DFT results

We ran HSE06 on a Si dangling bond (backed by three Si, a centre of the Pb family) with added OH near the interface of Si4O5N2 on Si(001) (0.9 Å into the Si from interface 1) (remark: one site in one model; shallow levels aren't counted; a lower structure may be missing) and found that its thermodynamically stable charge state across the entire band gap of Si is 0.00 e.